Computed values

| Formula | Symmetry | Case | Functional | Remark | Formation energy [eV/atom] |
|---|---|---|---|---|---|
| Ti3MgC | No. 221 | - | PBEsol | - | -0.36 |
| BiCrO3 | No. 221 | - | WC | not the ground state; doubtful: it includes the strain energy of another functional's geometry | -1.49 |
| Ga2Na2S3Se | No. 160 | - | rev-vdW-DF2 | - | -0.28 |
| NbTiMoO6 | P3m1 | - | r2SCAN+rVV10 | doubtful: it includes the strain energy of another functional's geometry | -2.42 |
| BiIn5Te9 | No. 8 | - | LDA | doubtful: it includes the strain energy of another functional's geometry | -0.24 |
| Al7Ti3 | No. 12 | - | r2SCAN | doubtful: it includes the strain energy of another functional's geometry | -0.45 |
| Sn7Ge2Si5 | No. 160 | - | r2SCAN | - | 0.13 |
| Hf2P3 | No. 63 | - | LDA | doubtful: it includes the strain energy of another functional's geometry | -0.93 |
| Hf5PbC3Ge3 | No. 156 | - | LDA | doubtful: it includes the strain energy of another functional's geometry | -0.02 |
| Al2Li2SeS3 | No. 38 | P1 chemical order, 50% hetero-pairs | PBEsol | doubtful: it relaxed to a cell whose proportions differ from the given one's by over 8% | -1.10 |
| HgSiS | No. 156 | - | TM | doubtful: it includes the strain energy of another functional's geometry | -0.08 |
| ZnSr2Sb2 | No. 36 | - | PBEsol | - | -0.82 |